Computed values

ScSi2TaO8 (I-4m2) by r2SCANh → computed band gap E_g 5.08 eV
Cd₆S₅Se (Cm, #8) by PBEsol → unit cell dimension a 15.34 Å, lattice parameter b 4.159 Å, c-axis lattice parameter 9.887 Å, theoretical density 4.986 g/cm3, avg. NN distance r_NN 2.532 Å, conventional unit cell angle β 105.2 °